{"formula": "Pb5S4Se", "sg": "Immm", "case": "(010) surface, 11.9 Å film", "xc": "LDA", "calculated E_gap [eV]": 0.97}
{"formula": "aluminum nitride", "measured": "band gap = 6.2 eV (adamantine, 300 K)", "xc": "LDA", "calculated widest band gap in the vicinity of the Fermi level [eV]": 4.368, "calculated HOMO-LUMO energy gap ΔE_HL [eV]": 4.368}
{"formula": "InAlN2", "sg": "P3m1", "case": "Cd substituting for In (site 3 of 3), 11.1% Cd", "measured": "Al0.5In0.5N (alloy, wurtzite, P63mc): optical gap = 2.56 eV (film, sputtered on sapphire, degenerate n-type 10^20-10^21 cm-3, Burstein-Moss shifted)", "xc": "PBEsol", "calculated widest band gap in the vicinity of the Fermi level [eV]": 0.464, "calculated HOMO-LUMO energy gap ΔE_HL [eV]": 0.000}
{"formula": "hafnium nitride", "sg": "P63mc, hexagonal", "case": "(11-20) surface, 6.9 Å slab", "xc": "PET-OMat-S (machine-learned potential)", "specific surface energy [J/m^2]": 1.29}